Calculated properties

- gaseous NbCp(CO)4, 10 Pa in 100 Pa of N2: unimolecular rate theory on CCSD(T)//PBE0-D3(BJ) (remark: the same calculation in ωB97M-V missed its lab check on main-group rates; the fastest channel needs a change of spin, so may be far slower; a ground state's spin is unsure) log10 of an upper bound on the total one-step unimolecular decomposition rate in s⁻¹ at 100 °C -7.0, log10 of an upper bound on the total one-step unimolecular decomposition rate in s⁻¹ at 200 °C -1.4, log10 of an upper bound on the total one-step unimolecular decomposition rate in s⁻¹ at 300 °C 2.2, log10 of an upper bound on the total one-step unimolecular decomposition rate in s⁻¹ at 400 °C 4.6, temperature giving an upper bound of 0.01 s⁻¹ on the total first-order rate constant for one-step unimolecular decomposition 185 °C
- gaseous CH3C(CH2)CH3, 10 Pa diluted in 100 Pa N2: unimolecular rate theory on r²SCAN-D4//PBE0-D3(BJ) (remark: the same calculation in ωB97M-V missed its lab check on main-group rates; faster routes may be missing) log10 of an upper bound on the total one-step unimolecular decomposition rate in s⁻¹ at 100 °C -31.3, log10 of an upper bound on the total one-step unimolecular decomposition rate in s⁻¹ at 200 °C -21.1, log10 of an upper bound on the total one-step unimolecular decomposition rate in s⁻¹ at 300 °C -14.3, log10 of an upper bound on the total one-step unimolecular decomposition rate in s⁻¹ at 400 °C -9.5
- gaseous Al(iPr-amd)Cl2, 10 Pa in 100 Pa of N2, iPr-amd: N,N'-diisopropylacetamidinate: unimolecular rate theory on r²SCAN-D4//PBE0-D3(BJ) (remark: the same calculation in ωB97M-V missed its lab check on main-group rates) log10 of an upper bound on the total one-step unimolecular decomposition rate in s⁻¹ at 400 °C -2.2
- gaseous Ru(PF3)5, 10 Pa diluted in 100 Pa N2: unimolecular rate theory on r²SCAN-D4//PBE0-D3(BJ) (remark: the same calculation in ωB97M-V missed its lab check on main-group rates) log10 of an upper bound on the total one-step unimolecular decomposition rate in s⁻¹ at 200 °C -0.4